Simulation summary

| formula | symmetry | case | method | remark | result |
|---|---|---|---|---|---|
| Zr in place of one Rh atom 5.2 Å below the Rh(110) surface | - | - | RPBE on rescaled rev-vdW-DF2 geometries | the same calculation in rev-vdW-DF2 missed its lab check on pure metals | E$_{sub}$ (Zr replacing Rh, solid Zr and Rh as references) -2.17 eV |
| SiH$_3$N(CH$_3$)$_2$(a) → SiH$_2$N(CH$_3$)$_2$(a) + H(a) on Si-terminated TaSi$_2$(10$\bar{1}$2) predosed to a coverage of 17.7 Ta atoms/nm² | - | A = 1.53 nm² | harmonic transition-state theory on optB88-vdW//rev-vdW-DF2 | the same calculation in rev-vdW-DF2 missed its lab check on clean surfaces' barriers; the layer has a lower arrangement that the search missed; may be too fast, as any rise to the separated fragments isn't counted | log10 of the reaction probability per gas-surface collision at 300 °C 0.0 |
| tetragonal dititanium nitride | P4$_2$/mnm | interstitial Cl (Cl$_{\mathrm{i}}$) diffusion, Cl on a N site with the N atom pushed out at rest, highest saddle for 3D diffusion, Cl coordinated by 6 Ti, host N displaced from lattice sites | r²SCAN | - | ħω_min of the three Cl normal modes (frozen host) 45 meV; energy quantum of the second-highest of the three localised chlorine vibrations with the host held fixed 49 meV; highest vibrational mode energy ħω of Cl (host atoms fixed) 52 meV |
| initially clean Mo(100) with 2.5 Cl atoms added per nm² | - | recoil ejection of MoCl from the surface, kick along the outward normal to the group MoCl as a whole with ligands that it shared with its neighbours, which has 9 Mo-Mo and 1 Cl-Mo bonds to the surface and whose Mo lies 2.12 Å below the highest atom, 0.79 nm² cell at 0 K | r²SCAN | - | ⟨d(Mo-Mo)⟩ to the surface before the kick 2.95 Å; chlorine–molybdenum bond length to the surface before the kick 2.50 Å; r(Mo–Cl) within the group, before the kick 2.50 Å; sum of Bader charges over the group's atoms prior to recoil -0.39 e; pre-kick Bader charge of the kicked Mo 0.22 e; pre-recoil average Bader net charge of the molybdenum atoms bonded to it 0.05 e |
| amorphous indium gallium zinc oxide with an atomic ratio of In:Ga:Zn = 2:3:1 | - | O atom (bonded to 3 Ga; 1.94 Å from the defect) at interstitial H (charge +1; as a hydroxyl; nearest metals Ga at 2.4 Å, Ga at 2.6 Å, In at 2.7 Å, Ga at 2.8 Å and Ga at 3.0 Å) | r²SCAN | not checked against measurements; a learned potential made the glass; without the cell's charged background, about 0.2 eV higher per unit of positive charge; with the core hole its sign may differ | initial-state O 1s core-level shift (CLS) from the mean O binding energy in the defect-free film 0.72 eV; defect-induced initial-state shift in the O 1s binding energy of the same atom 0.20 eV |
| amorphous Ga-Zn oxide (Ga:Zn = 5:1) | - | Ga atom (bonded to 5 O; 3.78 Å from the defect) at an O vacancy (charge 0; the missing O was bonded to 3 Ga; nearest metals Ga at 1.4 Å, Ga at 1.6 Å, Ga at 2.6 Å, Ga at 3.3 Å and Ga at 3.3 Å) | r²SCAN | such values missed their lab check; a learned potential made the glass; includes a lasting rearrangement of the glass | gallium-71 quadrupolar coupling C_Q -8.7 MHz; η$_Q$ 0.76 |
| gallium phosphide | - | Ga-site Si complexed with Ga-site Si, charge +1, C2v symmetry, local vibrational mode: the 5th highest of 6 | r²SCAN | may lie within the host's longitudinal optical band | mode KE fraction on one P at 2.28 Å from defect Si (4th highest of 4 values) 0.06; greater of the fractional contributions to the mode kinetic energy from the 2 P neighbours 2.29 Å away from the Si of the defect 0.03; lesser of the fractional contributions to the mode kinetic energy from the 2 P neighbours 2.29 Å away from the Si of the defect 0.03 |
| adsorbate-free Al (111) facet | - | surface Al atom (bonded to 7 Al, and to Cl of the adsorbate; 0.3 Å above the adsorbate-free surface's top heavy atom; one of 2 alike) beside intact adsorbed Si2Cl6, adsorbate coverage of 0.91 per nm² | PBEsol ΔSCF on r²SCAN+rVV10 geometries | its lab check passed, but had no case like this; partly dissociated, with a bond stretched by over 18%; at best metastable, as a reacted form is lower | Al 2p3/2 binding energy (referenced to the Fermi level, calibrated to one measured line) 73.09 eV; E$_B$(Al 2p3/2) − E$_B$(substrate Al 2p3/2) 0.45 eV |
| near-interface oxygen vacancy in a-La$_2$O$_3$/a-SiO$_2$ | - | within a-SiO$_2$, 3.3 Å beyond interface 1, first shell of 2 Si | HSE | one site in one model | M$_{tot}$ (spin) for charge state +2 0.00 μB; d(Si–Si), shortest across the vacancy in the +2 charge state 4.53 Å |
| reaction Co(tmeda)Cl* → CoCl* + tmeda* on Co/Si-terminated CoSi(100) precovered with 15.4 Si per nm² | - | 1.56 nm² cell, tmeda: tetramethylethylenediamine | rev-vdW-DF2 | this method missed its lab check on clean surfaces' barriers; the saddle has no imaginary mode on a rigid slab; the surface itself rearranges; the layer is metastable; a lower path, on which other bonds change too, may exist; the clean surface was searched harder than the layer; DFT didn't follow the whole path; the saddle is mainly another motion than the bond's breaking; it binds differently on the clean surface; the clean surface's cell may differ in width | difference in gas-referenced transition-state energy between the covered and clean surfaces (covered − clean) 0.80 eV |
| rutile germanium dioxide | - | Ge-site Pd, μ$_{tot}$(q = 0) = 0 μB, μ$_{tot}$(q = -1) = 1 μB | HSE | such barriers missed their lab check, and real ones can be far lower | classical electron trapping barrier from configuration-coordinate potential energy curves, defect charge 0 before capture 0.01 eV; Marcus electron-capture barrier, q = 0 0.01 eV; classical hole-capture energy barrier from the crossing of the configuration-coordinate curves, initial charge -1 0.93 eV; Marcus hole-capture barrier, q = -1 0.76 eV |
| the aqueous cleavage of the Ga-N bond of Ga(OH)2(H2O)-NHGa(OH)2(H2O) (a cluster model of GaN) by oxalic acid | - | 3 further explicit waters, etchant at 1 mol/L, a path on which the metal first binds the new group | ωB97M-V/SMD//B3LYP-D4 | this method missed its lab check; the change with temperature is unreliable; rough, as its top isn't a saddle; the metal has fewer neighbors than in many solids, so may react far more easily than its film; the metal may hold too few waters; ωB97M-V's barriers on metals are below measured ones; forms with a further bridge, which can be much lower, were left out | ΔG‡ at 80 °C (maximum rise in G from the reactants or any prior minimum) 76.4 kJ mol⁻¹; log10 of the pseudo-first-order Eyring rate constant per bond in s⁻¹ at 80 °C and 1 mol/L etchant 1.6 |